Simulation summary

Compound	Symmetry	System	Method	Result
CoSn2	I4/mcm	platinum incorporated on the tin sublattice (Pt_{Sn}), 1 in 16	v2-sregTM	density of states within about 0.4 eV of the Fermi level 0.648 states/eV per atom
TaIr8Al27	R3m	far pair	r²SCAN	density of states within about 0.4 eV of the Fermi level 0.164 states/eV per atom; interaction energy of the pair (negative for attraction) 0.503 eV
Ti3NbCo4Cu2	Amm2	-	GGA-PBEsol	density of states within about 0.4 eV of the Fermi level 0.823 states/eV per atom; shear modulus (Hill average) 69.30 GPa; Young's modulus (Hill average) 184.7 GPa; highest zone-centre vibration of the computed cell 316.8 cm⁻¹; Poisson's ratio (Hill average) 0.333; longitudinal speed of sound in a polycrystal 6.002 km/s
Ce3UB3C5	Pmm2	-	HSE	density of states within about 0.4 eV of the Fermi level 0.372 states/eV per atom